First-principles data

Ag2CuPSe4 (I-4, tetragonal) by GAM -> formation energy per atom -0.1 eV/atom
CaAgSb (F-43m) by vdW-DF-cx -> formation energy per atom -0.6 eV/atom
LuWN3 (Pm, monoclinic) by HSE06 (remark: doubtful: it includes the strain energy of another functional's geometry) -> formation energy per atom -1.0 eV/atom
V6GaSb (Pm-3) by optB86b-vdW (remark: doubtful: it includes the strain energy of another functional's geometry) -> formation energy per atom -0.2 eV/atom
Au3Cu2In (P-6m2) by r²SCAN+SOC -> formation energy per atom 0.1 eV/atom
TiNi2Si (Fm-3m, cubic) by optB88-vdW -> formation energy per atom -0.6 eV/atom
CsBaBr3 (R-3c, rhombohedral) by PBEsol -> formation energy per atom -2.2 eV/atom
Ni2PtCo (P4/mmm, tetragonal) by RPA@PBEsol (remark: doubtful: it includes the strain energy of another functional's geometry) -> formation energy per atom -0.1 eV/atom
BaGa3Mg (I4mm, tetragonal) by r2SCAN -> formation energy per atom -0.4 eV/atom
Ga4PAsSb2 (Amm2, orthorhombic) by r2SCAN -> formation energy per atom -0.3 eV/atom
Ba4Cd2BiAsSb2 (Pm) by HSE06 -> formation energy per atom -1.0 eV/atom
HfTi2GaB (P4/mmm, tetragonal) by PBEsol -> formation energy per atom -0.4 eV/atom